{"formula": "free-standing (110) slab of monoclinic (P21/c) HfO2 with 8 cation layers", "case": "peroxo groups on both surfaces from 3 additional O per 38 Å² on each", "xc": "one-shot HSE06 on r2SCAN+rVV10 orbitals and geometries", "remark": "not checked against measurements; the k-mesh can miss a band edge", "bulk-referenced electron affinity (average of the two surfaces) [eV]": 2.97}
{"formula": "freestanding (211)-oriented antipolar Pbca ZrO2 thin film with a thickness of 5 cation layers", "case": "clean surfaces, biaxial strain ε = +3%, indices of the 10.1 × 5.3 × 5.1 Å bulk cell", "xc": "one-shot HSE06 on r2SCAN+rVV10 orbitals and geometries", "remark": "not checked against measurements; the k-mesh can miss a band edge", "bulk-referenced electron affinity (average of the two surfaces) [eV]": 2.22}
{"formula": "free-standing (-111) slab of monoclinic (P21/c) Hf0.5Zr0.5O2 with 5 cation layers", "case": "Hf and Zr planes interleaved one by one, +1.5% applied biaxial strain, both faces bare", "xc": "r2SCAN+rVV10", "remark": "not checked against measurements; the k-mesh can miss a band edge", "bulk-referenced electron affinity (average of the two surfaces) [eV]": 2.84}